Computed values

According to B2GP-PLYP-D3(BJ)//ωB97X-D3(BJ), the gas-phase electron-impact dissociative ionization e + TaOI → TaO⁺ + I + 2e (remark: not checked against measurements; includes a large, rough spin-orbit shift; a ground state's spin is unsure) has a minimum energy thermochemically required for the reaction at 0 K of 10.89 eV. According to B2GP-PLYP-D3(BJ)//ωB97X-D3(BJ), the gas-phase ion-pair formation e⁻ + SiF3(OMe) → SiF2(OMe)⁺ + F⁻ + e⁻ (remark: not checked against measurements) has a minimum energy thermochemically required for the reaction at 0 K of 11.44 eV. At the r²SCAN-D4//ωB97X-D3(BJ) level, e + SiF2(NCO) → NCO + SiF2+ + 2e (dissociative ionization, gas phase) (remark: not checked against measurements) shows a minimum energy thermochemically required for the reaction at 0 K of 13.68 eV. According to PBE0-D3(BJ)//ωB97X-D3(BJ), the gas-phase dissociative electron attachment e⁻ + AlMeBr → AlBr⁻ + CH3 (remark: not checked against measurements) has a minimum energy thermochemically required for the reaction at 0 K of 1.18 eV. According to PBE0-D3(BJ)//ωB97X-D3(BJ), the gas-phase dissociative ionization e⁻ + AlMe2F → AlMeF + CH3⁺ + 2 e⁻ (remark: not checked against measurements) has a minimum energy thermochemically required for the reaction at 0 K of 13.40 eV. According to CCSD(T)//ωB97X-D3(BJ), the gas-phase dissociative ionization e⁻ + AlCl2(NH3) → AlCl(NH3)⁺ + Cl + 2 e⁻ (remark: not checked against measurements) has a minimum energy thermochemically required for the reaction at 0 K of 10.97 eV. At the B2GP-PLYP-D3(BJ)//ωB97X-D3(BJ) level, the gas-phase dissociative ionization e⁻ + ZnCl(NEt2) → ZnCl⁺ + NEt2 + 2 e⁻ (remark: not checked against measurements) shows a minimum energy thermochemically required for the reaction at 0 K of 11.92 eV. At the ωB97M-V//ωB97X-D3(BJ) level, the gas-phase dissociative electron attachment e⁻ + Ir(iPr-amd)(CO) → Ir(CO)⁻ + iPr-amd (iPr-amd: N,N'-diisopropylacetamidinato) (remark: not checked against measurements) shows a minimum energy thermochemically required for the reaction at 0 K of 2.71 eV. According to PBE0-D3(BJ)//ωB97X-D3(BJ), the gas-phase dissociative electron attachment e⁻ + Ti(NMe2)(OH) → Ti(OH)⁻ + NMe2 (remark: not checked against measurements) has a minimum energy thermochemically required for the reaction at 0 K of 2.85 eV. According to B2GP-PLYP-D3(BJ)//ωB97X-D3(BJ), the gas-phase dissociative electron attachment e⁻ + Ir(NMe2)2 → Ir(NMe2)⁻ + NMe2 (remark: not checked against measurements; spin-contaminated) has a minimum energy thermochemically required for the reaction at 0 K of 2.78 eV. At the CCSD(T)//ωB97X-D3(BJ) level, the gas-phase dissociative ionization e⁻ + AlH2(OEt) → AlH(OEt)⁺ + H + 2 e⁻ (remark: not checked against measurements) shows a minimum energy thermochemically required for the reaction at 0 K of 10.32 eV. At the B2GP-PLYP-D3(BJ)//ωB97X-D3(BJ) level, dissociative electron attachment to gas-phase SbHBr yielding SbH⁻ + Br (remark: not checked against measurements) shows a minimum energy thermochemically required for the reaction at 0 K of 1.44 eV. According to PBE0-D3(BJ)//ωB97X-D3(BJ), the gas-phase dissociative ionization e⁻ + As(SiH3)2 → As(SiH3)⁺ (rearranged) + SiH3 + 2 e⁻ (remark: not checked against measurements) has a minimum energy thermochemically required for the reaction at 0 K of 10.94 eV. According to PBE0-D3(BJ)//ωB97X-D3(BJ), the gas-phase dissociative electron attachment e⁻ + In(OiPr) → In⁻ + OiPr (remark: not checked against measurements; an atom's spin-orbit lowering may be too small) has a minimum energy thermochemically required for the reaction at 0 K of 2.95 eV. At the PBE0-D3(BJ)//ωB97X-D3(BJ) level, the gas-phase dissociative electron attachment e⁻ + BMeF2 → BMeF⁻ + F (remark: not checked against measurements) shows a minimum energy thermochemically required for the reaction at 0 K of 7.01 eV. According to B2GP-PLYP-D3(BJ)//ωB97X-D3(BJ), ion-pair production in the gas phase (e + ZnH(OH) → Zn(OH)⁺ + H⁻ + e) (remark: not checked against measurements) has a minimum energy thermochemically required for the reaction at 0 K of 11.52 eV. According to PBE0-D3(BJ)//ωB97X-D3(BJ), the gas-phase ion-pair formation e⁻ + TaO2H → TaO2⁺ + H⁻ + e⁻ (remark: not checked against measurements) has a minimum energy thermochemically required for the reaction at 0 K of 11.03 eV. According to PBE0-D3(BJ)//ωB97X-D3(BJ), the gas-phase ion-pair formation e⁻ + MoF5(OH) → MoF5⁺ + OH⁻ + e⁻ (remark: not checked against measurements) has a minimum energy thermochemically required for the reaction at 0 K of 11.22 eV. At the CCSD(T)//ωB97X-D3(BJ) level, the gas-phase dissociative electron attachment e⁻ + SiI2 → SiI + I⁻ (remark: not checked against measurements) shows a minimum energy thermochemically required for the reaction at 0 K of -0.19 eV. At the CCSD(T)//ωB97X-D3(BJ) level, the gas-phase dissociative ionization e⁻ + SiMe2(NH2)2 → SiMe2(NH2) + NH2⁺ + 2 e⁻ (remark: not checked against measurements) shows a minimum energy thermochemically required for the reaction at 0 K of 15.82 eV. According to CCSD(T)//ωB97X-D3(BJ), the gas-phase dissociative ionization e⁻ + Ru(CO)(PF3) → Ru(PF3) + CO⁺ + 2 e⁻ (remark: not checked against measurements; some of this molecule's thresholds have a large triples correction; a ground state's spin is unsure) has a minimum energy thermochemically required for the reaction at 0 K of 15.98 eV. According to ωB97M-V//ωB97X-D3(BJ), the gas-phase dissociative ionization e⁻ + HfCp2F2 → HfCpF2 + Cp⁺ + 2 e⁻ (remark: not checked against measurements) has a minimum energy thermochemically required for the reaction at 0 K of 12.37 eV. At the r²SCAN-D4//ωB97X-D3(BJ) level, the gas-phase dissociative electron attachment e⁻ + WO2H(OiPr) → WO2(OiPr) + H⁻ (remark: not checked against measurements) shows a minimum energy thermochemically required for the reaction at 0 K of 2.74 eV. At the CCSD(T)//ωB97X-D3(BJ) level, ion-pair production in the gas phase (e + HfClBr3 → HfBr3⁺ + Cl⁻ + e) (remark: not checked against measurements) shows a minimum energy thermochemically required for the reaction at 0 K of 9.27 eV.